| formula | space group | system | theory | result |
|---|---|---|---|---|
| LiICl₂ | R3̄m, No. 166 | - | GW (G₀W₀@LDA) | calculated band gap Eg 3.67 eV |
| ordered In₀.₅Ga₀.₅As₀.₂₅Sb₀.₇₅ | Imm2, No. 44 | pressurized to 0.5 GPa | PBEsol+D3(BJ) | DOS within ~0.2 eV of EF 0.484 states/eV per atom |